| compound | space group | method | calculated E_gap [eV] | experiment |
|---|---|---|---|---|
| GeO₂ | No. 87 | GW (G0W0@r2SCAN) | 5.65 | GeO2 (amorphous): optical gap = 5.6 eV (absorption edge, fused glass) |